r²SCAN gives a neutral Hf-on-Re antisite (next to 6 Hf and 6 Re) in Hf9Re4O3 (P63/mmc) (32-atom cell, from the pure elements) an E_f of 0.4 eV.
PBEsol gives neutral V(Ca) in Ca2PdCuP2 (No. 187) (relative to the pure elements, supercell of 24 atoms) (remark: doubtful) an E_f of 4.2 eV.
HSE06 predicts that neutral Te(In) in a sheet of InSb2Te4 (relative to the pure elements, supercell of 28 atoms) (remark: doubtful: it includes the strain energy of another functional's geometry) has an E_f of 1.2 eV.
PBEsol predicts that neutral V(In) in Ti3Ir4In (No. 123) (relative to the pure elements, supercell of 32 atoms) has an E_f of 2.0 eV.
r²SCAN gives neutral V(Cr) (site 2 of 3) in Cr3NbTi2N6 (No. 156) (relative to the pure elements, supercell of 48 atoms) (remark: doubtful: the cells may differ in a second way, such as a distortion that only some of them made, so their differences needn't come from the stated change) an E_f of 1.7 eV.
PET-OMat-S (machine-learned potential) predicts that neutral V(Ta) (next to 12 Mn and 4 Ta) in TaMn3 (No. 156) (36-atom simulation cell, Ta-rich chemical potentials) (remark: not the ground state) has an E_f of 3.5 eV.
r²SCAN predicts that neutral Ni(Sn) (6-fold site) in CuNi3Sn2Sb (No. 8) (relative to the pure elements, supercell of 35 atoms) has an E_f of 1.8 eV.
WC gives neutral Pt(In) (next to 12 Pt) in Pt11In5 (No. 10) (32-atom simulation cell, Pt-rich chemical potentials) (remark: doubtful: it includes the strain energy of another functional's geometry) an E_f of 0.8 eV.
HSE06 predicts that neutral V(Sn) (next to 5 Se and 1 Te) in Sn3Ge3Se5Te (No. 1) (relative to the pure elements, supercell of 36 atoms) (remark: doubtful: it includes the strain energy of another functional's geometry) has an E_f of 0.9 eV.
r²SCAN+D3(BJ) gives neutral Pt(Se) (site 1 of 4) in SnPt3Se8 (No. 164) (relative to the pure elements, supercell of 36 atoms) an E_f of 1.1 eV.
r²SCAN gives neutral Bi(As) in Pd5BiAs (No. 123) (relative to the pure elements, supercell of 28 atoms) an E_f of 1.5 eV.
LDA predicts that neutral C(i) in AuCu14Zn (No. 38) (relative to the pure elements, supercell of 48 atoms) (remark: doubtful: it includes the strain energy of another functional's geometry) has an E_f of 2.0 eV.